First-principles data

CdMg3Te4 [P-43m, no. 215], cadmium-site antimony, an ordered alloy by DD-RSH-CAM => nearest-neighbour Sb–Te distance, charge state +3 2.77 angstrom, displacement of Sb from the lattice site in charge state +3 0.01 angstrom, nearest-neighbour Sb–Te distance, charge state +2 2.87 angstrom, displacement of Sb from the lattice site in charge state +2 0.00 angstrom, nearest-neighbour Sb–Te distance, charge state +1 2.96 angstrom, displacement of Sb from the lattice site in charge state +1 0.00 angstrom